DFT results

* short-circuited Cu(110)/Hf<sub>0.5</sub>Zr<sub>0.5</sub>O<sub>2</sub>(001)/Cu(110) capacitor with a polar Pca2_1 film, t<sub>FE</sub> = 8 cation layers, ordered alloy, Cu (FCC) strained to match the FE, single domain, abrupt metal/FE interfaces, P = 0 for cubic fluorite: r²SCAN+rVV10 (remark: the same calculation in HSE06 missed its lab check) electron SBH at the interface on the tail side of the polarization vector 1.91 eV, electron barrier Φ<sub>e</sub> at the interface with positive bound polarization charge 2.05 eV, hole barrier height for polarization directed away from the interface 2.69 eV, hole Schottky barrier height with polarization pointing toward the interface 2.55 eV